Computed values

r²SCAN gives La2FeAlO6 (R-3) (remark: not the ground state) a magnetic moment per atom of 0.5 μ_B/atom.
r²SCAN predicts that SnGe2 (P3m1) has a volume of 27 Å³ per atom.
DFT-LDA predicts that an ultrathin sheet of Bi2Sb2SeTe5 has an ionization potential of 5.4 eV.
GGA-PBEsol gives the neutral Vac_Ti defect (site 1 of 3) in Ba2SrTi3O9 (Amm2) (relative to the pure elements, supercell of 30 atoms) an E_f of 14.9 eV.